Calculated properties

[SCAN+rVV10] Pb3MoO8 [#71] (remark: doubtful: it includes the strain energy of another functional's geometry): mixing energy relative to PbO2 and MoO2 in the P42/mnm structure = -68.72 meV per atom